Calculated properties

| Formula | Case | Theory | Remark | Reaction energy with each species adsorbed separately [eV] |
|---|---|---|---|---|
| transfer of one nitrogen atom from N2O* to the surface, leaving NO*, on Ru(0001) initially covered with 1.9 Cp rings/nm² | in-plane cell area 1.59 nm² | r2SCAN+rVV10//rev-vdW-DF2 | not checked against measurements | -2.08 |